DFT (PBE) gives Ge substituting for Sb in B2AlP2Sb (P3m1) (1 in 4) a lattice constant a of 3.562 Å, a lattice constant c of 9.020 Å, a mean distance from the doped site to its 3 nearest neighbours of 2.113 Å and a change in volume per atom of -2.770 %.

DFT (r2SCAN) predicts that the (010) surface of TiPtSiGe (Pmc21) (19.6 Å film) has a work function of 4.83 eV.